Calculations on a Zn atom (bonded to 4 O; 3.05 Å from the defect) at interstitial H (charge -1; as a hydroxyl; nearest metals Zn at 2.5 Å, In at 2.6 Å, Zn at 2.6 Å, In at 3.0 Å and Zn at 3.0 Å) in low-density non-crystalline InGaZnO$_4$ (mass density 4.75 g/cm³) with HSE06 on r2SCAN geometries (remark: such values missed their lab check; a learned potential made the glass; it may ionize in a larger cell; metals trap two of the electrons, and in HSE06 such forms are almost never as stable as charge +1) yield a quadrupole coupling C_Q of ⁶⁷Zn of -23.0 MHz.
With DFT (r2SCAN), we obtain for a Zn atom (bonded to 4 O; 3.02 Å from the defect) at an O vacancy (charge 0; the missing O was bonded to 1 In and 3 Zn; nearest metals Zn at 1.7 Å, In at 1.9 Å, Zn at 1.9 Å, Zn at 2.2 Å and Zn at 3.0 Å) in amorphous In-Zn oxide (In:Zn = 1:3) (remark: such values missed their lab check; a learned potential made the glass; it may ionize in a larger cell) a quadrupole coupling C_Q of ⁶⁷Zn of 21.5 MHz and a field-gradient asymmetry η of 0.14.
Calculations on a Zn atom (bonded to 4 O at 1.90 to 2.01 Å) in amorphous mixed oxide of indium, gallium and zinc in the atomic proportions 1:3:6 (defect-free, melt-quenched sample 2) with r2SCAN with semicore states (remark: such values missed their lab check; a learned potential made the glass) yield a quadrupole coupling C_Q of ⁶⁷Zn of 18.1 MHz.
With HSE06 on r2SCAN geometries, we obtain for a Zn atom (neighbours O at 1.89, 1.94, 2.03 and 2.22 Å; nearest metal Ga at 3.22 Å; 2.47 Å from the defect) at interstitial H (charge +1; as a hydroxyl; nearest metals In at 2.5 Å, Zn at 2.5 Å, Zn at 2.5 Å, Ga at 2.9 Å and In at 3.2 Å) in amorphous mixed oxide of indium, gallium and zinc in the atomic proportions 1:1:2 (remark: such values missed their lab check; a learned potential made the glass) a quadrupole coupling C_Q of ⁶⁷Zn of 29.8 MHz and a field-gradient asymmetry η of 0.39.